With DFT-r2SCAN, we obtain for the rhombohedral LiSr₃CdAsS₃ (101̄7) surface (R3m) a surface energy per unit area of 0.46 J/m2.
With r2SCAN+rVV10, we obtain for cubic yttrium zinc selenide (Y₂ZnSe₄) (Fd3̄m) a D_calc of 4.99 g/cm³, an energy relative to the most stable decomposition products of 47 meV atom⁻¹ and an atomisation energy per atom of 4.77 eV/atom.
Calculations on SrCa2Pb4S7 (I4/mmm) with HSE06 with spin-orbit coupling where it matters, averaged at 300 K, over all directions yield a direction-averaged hole mass from HSE06 of 0.28 m0.
With DFT-r2SCAN, we obtain for rhombohedral Ag₁₄Sb₁₂O₃₇ (R3) a formation energy of -1.07 eV/atom.